Computed values

According to PBEsol, AgCs2I in P4/mmm has a static permittivity of 8.8.

According to PBEsol, HgMg2O3 in P4_2/mmc (remark: doubtful) has a static permittivity of 10.0.

At the r2SCAN level, Sc2S3 in R-3c (+1.6% biaxial strain in the (11-20) plane) shows a static permittivity of 21.8.

At the r2SCAN level, LaCO3F in P-62m shows a static permittivity of 13.0.

At the r2SCAN level, Tl2YLaTe3S in Pm shows a static permittivity of 20.2.

According to PBEsol, ordered Cs1.5Rb0.5Te in P-4m2 (-1.5% biaxial strain in the (001) plane) has a static permittivity of 6.1.

According to N12, InIrTiMg in F-43m (remark: doubtful) has a static permittivity of 41.2.

According to PBEsol, FrCuO2 in Cmcm (remark: doubtful) has a static permittivity of 7.6.

At the SG4 level, YSbO3 in R3m (at 1.5 GPa) shows a static permittivity of 8.8.

At the PBEsol level, MgInAlS4 in I-4 shows a static permittivity of 8.1.

According to r2SCAN, VInO4 in I4_1/a (on the lattice of ScVO4) has a static permittivity of 18.7.

At the PBEsol level, BaCsF3 in R3c shows a static permittivity of 9.3.

According to r2SCAN+D3(BJ)-ATM, Mg2SO in Cmmm (+3.6% shear strain between [010] and [100]) has a static permittivity of 6.4.

At the PBEsol level, Bi4Sr3BaCs4 in I-42m (remark: doubtful) shows a static permittivity of 13.7.

According to r2SCAN+D3(BJ)-ATM, BeZnTe2 in P-4m2 has a static permittivity of 9.3.

According to PBEsol, MgZn3Se4 in P-43m has a static permittivity of 9.5.

At the PBEsol level, ordered Sr0.25Ca0.75S in P4/mmm shows a static permittivity of 12.3.

At the PBEsol level, CdSr2O3 in Immm (on the lattice of Ca2CdO3) shows a static permittivity of 13.8.

According to PBEsol, scheelite NbYO4 (+1.5% uniaxial strain along [001], other dimensions held) has a static permittivity of 20.1.

At the r2SCAN level, two-layer pseudowollastonite (CaSiO3) in C2/c (+2% biaxial strain in the (001) plane) shows a static permittivity of 9.8. When unstrained CaSiO3 (α, C2/c) is measured, the static permittivity is 6.82 (ceramic, at microwave frequency).

At the r2SCAN+D3(BJ) level, SnRaF6 in R-3 (at 6 GPa) shows a static permittivity of 6.9.

According to LDA, ZnSe (at 2 GPa) has a static permittivity of 9.8. In the lab, ZnSe (cubic, F-43m) at ambient pressure shows a static permittivity of 9.1 (300 K).

According to PBEsol, ZrHf2Ca3N6 in C2/m (remark: doubtful) has a static permittivity of 69.2.

According to PBEsol, Mg3ZnS3Se in R3m (+1.5% biaxial strain in the (11-20) plane) has a static permittivity of 7.8.

At the PBEsol level, Al2Ga2P3As in P3m1 (remark: doubtful) shows a static permittivity of 12.0.

At the PBEsol level, ZrBaO3 in P6_3/mmc shows a static permittivity of 56.9. Experimentally, ZrBaO3 (Pm-3m) has a static permittivity of 43 (ceramic, at 1 MHz).

At the PBEsol level, BaB2GeO6 in R-3 shows a static permittivity of 10.5.

According to PBEsol, TaNa3S4 in I-42m has a static permittivity of 6.1.

According to r2SCAN+D3(BJ), OsSrK2O6 in Fm-3m (remark: doubtful) has a static permittivity of 16.9.

At the PBEsol level, HgCd2BeTe4 in I-42m (remark: doubtful) shows a static permittivity of 14.0.

At the PBEsol level, TeO2 in C2 (+1.5% biaxial strain in the (100) plane) (remark: doubtful: it relaxed to a cell whose proportions differ from the given one's by over 8%) shows a static permittivity of 23.2. When unstrained TeO2 (P41212) is measured, the static permittivity is 23.4 (single crystal, 298 K).

According to r2SCAN+D4, MgBa2P2 in Cmc2_1 has a static permittivity of 15.8.